Relaxed structures from a DFT study of a free-standing 0.42 nm thick (10-10) film of Ni2Al3 (P-3m1); 4 atomic layers, both faces Al-terminated

They can include metastable forms, forms that only their symmetry keeps from distorting, and reference structures, such as a clean host or a free molecule. Many lattices were held, and may come from another functional.

A film (4 Al and 2 Ni atoms), relaxed in PBEsol:
6
Lattice="4.0005 0 0 0 4.8657 0 0 0 18.5" pbc="T T F"
Al 2 0.282 7.585
Al 0 3.104 8.595
Ni 0 0.69 8.685
Ni 2 4.175 9.815
Al 2 1.762 9.905
Al 0 4.583 10.915

A film (4 Al and 2 Ni atoms), relaxed in r2SCAN:
6
Lattice="4.0005 0 0 0 4.8657 0 0 0 18.5" pbc="T T F"
Al 2 0.259 7.601
Al 0 3.107 8.617
Ni 0 0.691 8.669
Ni 2 4.174 9.831
Al 2 1.759 9.883
Al 0 4.607 10.899
